Calculated properties

According to scalar-relativistic ωB97M-V, a neutral La atom interacting with a neutral Re atom in vacuum (collision: head-on, energy: CM frame, electronic state: lowest found) (remark: not checked against measurements) has a turning-point distance for a collision energy of 1000 eV of 0.762 Å and a turning-point distance for a collision energy of 3000 eV of 0.563 Å.
At the scalar-relativistic LDA level, a neutral Lu atom interacting with a neutral Ta atom in vacuum (collision: head-on, energy: CM frame, electronic state: lowest found) (remark: not checked against measurements) shows a turning-point distance for a collision energy of 300 eV of 0.965 Å, a turning-point distance for a collision energy of 1000 eV of 0.747 Å and a turning-point distance for a collision energy of 3000 eV of 0.570 Å.
At the scalar-relativistic LDA level, a neutral Ta atom interacting with a neutral Pb atom in vacuum (collision: head-on, energy: CM frame, electronic state: lowest found) (remark: not checked against measurements; lacks spin-orbit coupling, which matters here) shows a turning-point distance for a collision energy of 1 eV of 2.027 Å, a turning-point distance for a collision energy of 3 eV of 1.949 Å, a turning-point distance for a collision energy of 10 eV of 1.781 Å, a turning-point distance for a collision energy of 30 eV of 1.561 Å and a turning-point distance for a collision energy of 100 eV of 1.280 Å.
According to scalar-relativistic MP2, a neutral Hf atom interacting with a neutral Tl atom in vacuum (collision: head-on, energy: CM frame, electronic state: lowest found) (remark: not checked against measurements; lacks spin-orbit coupling, which matters here; less sure, as one determinant describes the pair poorly) has a turning-point distance for a collision energy of 30 eV of 1.571 Å.